Simulation summary

γ-magnesium orthogermanate, temperature: 300 by HSE06 hybrid DFT => highest principal lattice thermal conductivity at 300 K from the Peierls–Boltzmann equation with the HSE06 hybrid functional 31.35 W/mK, mean phonon thermal conductivity κ_ph at 300 K for isotopically pure material (Boltzmann transport, HSE06) 32.66 W/mK, fractional four-phonon scattering rate Γ_4/Γ_tot of heat-carrying phonons at 300 K from the HSE06 Boltzmann transport equation (BTE) 2.5 %, phonon mean free path at 50% cumulative lattice thermal conductivity at 300 K (BTE, HSE06) 116.0 nm, phonon thermal conductivity along a at 300 K from the BTE with HSE06 force constants 31.35 W/mK, lattice thermal conductivity κ_b at 300 K from HSE06 BTE calculations 31.35 W/mK
HfZr3O8 (space group P1) by HSE06 hybrid DFT => highest principal lattice thermal conductivity at 300 K from the Peierls–Boltzmann equation with the HSE06 hybrid functional 8.84 W/mK
ZnMgO2 (space group P3m1), temperature: 300 by HSE06 hybrid DFT => highest principal lattice thermal conductivity at 300 K from the Peierls–Boltzmann equation with the HSE06 hybrid functional 54.58 W/mK, mean phonon thermal conductivity κ_ph at 300 K for isotopically pure material (Boltzmann transport, HSE06) 53.58 W/mK, fractional four-phonon scattering rate Γ_4/Γ_tot of heat-carrying phonons at 300 K from the HSE06 Boltzmann transport equation (BTE) 6.0 %, phonon mean free path at 50% cumulative lattice thermal conductivity at 300 K (BTE, HSE06) 102.2 nm, phonon thermal conductivity along a at 300 K from the BTE with HSE06 force constants 54.58 W/mK, lattice thermal conductivity κ_b at 300 K from HSE06 BTE calculations 54.58 W/mK
ZrNi3Y4O14 (space group R-3m), temperature: 300 by HSE06 hybrid DFT => highest principal lattice thermal conductivity at 300 K from the Peierls–Boltzmann equation with the HSE06 hybrid functional 3.24 W/mK, mean phonon thermal conductivity κ_ph at 300 K for isotopically pure material (Boltzmann transport, HSE06) 3.02 W/mK, fractional four-phonon scattering rate Γ_4/Γ_tot of heat-carrying phonons at 300 K from the HSE06 Boltzmann transport equation (BTE) 17.8 %, phonon mean free path at 50% cumulative lattice thermal conductivity at 300 K (BTE, HSE06) 15.6 nm, phonon thermal conductivity along a at 300 K from the BTE with HSE06 force constants 2.90 W/mK, lattice thermal conductivity κ_b at 300 K from HSE06 BTE calculations 2.90 W/mK
PtNiO3 (space group R3c), temperature: 300 by HSE06 hybrid DFT (remark: without scattering by spins) => highest principal lattice thermal conductivity at 300 K from the Peierls–Boltzmann equation with the HSE06 hybrid functional 50.55 W/mK, mean phonon thermal conductivity κ_ph at 300 K for isotopically pure material (Boltzmann transport, HSE06) 46.00 W/mK, phonon thermal conductivity along a at 300 K from the BTE with HSE06 force constants 42.75 W/mK, lattice thermal conductivity κ_b at 300 K from HSE06 BTE calculations 42.75 W/mK, c-axis lattice thermal conductivity at 300 K from the Boltzmann transport equation with HSE06 50.55 W/mK
beryllium dihydride (BeH2) (space group I-42d), temperature: 300 by HSE06 hybrid DFT => highest principal lattice thermal conductivity at 300 K from the Peierls–Boltzmann equation with the HSE06 hybrid functional 18.27 W/mK, mean phonon thermal conductivity κ_ph at 300 K for isotopically pure material (Boltzmann transport, HSE06) 17.18 W/mK, fractional four-phonon scattering rate Γ_4/Γ_tot of heat-carrying phonons at 300 K from the HSE06 Boltzmann transport equation (BTE) 38.6 %, phonon mean free path at 50% cumulative lattice thermal conductivity at 300 K (BTE, HSE06) 13.7 nm, phonon thermal conductivity along a at 300 K from the BTE with HSE06 force constants 18.27 W/mK, lattice thermal conductivity κ_b at 300 K from HSE06 BTE calculations 18.27 W/mK
AlYBa2O5 (space group P21/c), temperature: 300 by HSE06 hybrid DFT => highest principal lattice thermal conductivity at 300 K from the Peierls–Boltzmann equation with the HSE06 hybrid functional 2.21 W/mK, mean phonon thermal conductivity κ_ph at 300 K for isotopically pure material (Boltzmann transport, HSE06) 1.88 W/mK, fractional four-phonon scattering rate Γ_4/Γ_tot of heat-carrying phonons at 300 K from the HSE06 Boltzmann transport equation (BTE) 12.6 %, phonon mean free path at 50% cumulative lattice thermal conductivity at 300 K (BTE, HSE06) 20.7 nm, phonon thermal conductivity along a at 300 K from the BTE with HSE06 force constants 1.73 W/mK, lattice thermal conductivity κ_b at 300 K from HSE06 BTE calculations 2.21 W/mK
WOF2 (space group I4/m), temperature: 300 by HSE06 hybrid DFT (remark: without scattering by spins) => highest principal lattice thermal conductivity at 300 K from the Peierls–Boltzmann equation with the HSE06 hybrid functional 16.69 W/mK, mean phonon thermal conductivity κ_ph at 300 K for isotopically pure material (Boltzmann transport, HSE06) 11.25 W/mK, phonon thermal conductivity along a at 300 K from the BTE with HSE06 force constants 8.47 W/mK, lattice thermal conductivity κ_b at 300 K from HSE06 BTE calculations 8.47 W/mK, c-axis lattice thermal conductivity at 300 K from the Boltzmann transport equation with HSE06 16.69 W/mK